{"formula": "Li/Al co-substituted wurtzite ZnO with cation-site fractions of 8.33% Li and 8.33% Al", "case": "zero pressure, one Zn40Li4Al4O48 SQS", "xc": "r2SCAN+rVV10", "effective number of nearest neighbors of Zn": 3.9, "d_mean(Zn), bond length [Å]": 1.960, "effective number of nearest neighbors of Li": 4.0, "d_mean(Li), bond length [Å]": 1.951, "effective number of nearest neighbors of Al": 4.0, "d_mean(Al), bond length [Å]": 1.790}
{"formula": "hexagonal close-packed titanium", "case": "substitutional niobium impurity (NbTi)", "xc": "PBEsol", "remark": "this method missed its lab check", "lowest principal value of the force dipole tensor (positive when it dilates the crystal) [eV]": 0.5, "median of the three elastic dipole tensor eigenvalues (positive when the crystal tends to expand) [eV]": 0.5, "highest principal component of the elastic dipole tensor, P_max (positive for expansion of the host) [eV]": 2.1}